Calculations on a N interstitial in C in Fd-3m (defect charge of +1) with HSE06 hybrid DFT (remark: from a small supercell, whose images affect the defect strongly) yield an on-site force constant of N (softest direction) of 9.3 eV/Å², an on-site force constant of N (intermediate direction) of 66.5 eV/Å² and an on-site force constant of N (stiffest direction) of 112 eV/Å².